Q: What does HSE06 ΔSCF give for a Ge atom (bonded to 2 Si at 2.42 to 2.47 Å and 1 Ge at 2.45 Å; 2.1 Å from the defect's centre; 6.4 Å into the Si0.5Ge0.5 from the interface) at a Ge vacancy (charge -1; spin moment 1 μB; 7.8 Å into the Si0.5Ge0.5 from the interface) in a stack of fully strained Si0.5Ge0.5 epilayer on (001)-oriented silicon (remark: atoms' shifts narrowly missed their lab check; one small model of the interface; the mean of any spin-split line)?
A: The Ge 2p XPS chemical shift relative to the average binding energy inside defect-free Si0.5Ge0.5 is -0.81 eV.